Simulation summary

At the PET-MAD-S 1.6+D3(BJ) (machine-learned potential) level, AlB$_3$N$_4$ (Imm2, orthorhombic) (under 1.5 GPa) (remark: without LO-TO splitting) shows a highest Γ-point phonon frequency of 1551 cm^-1.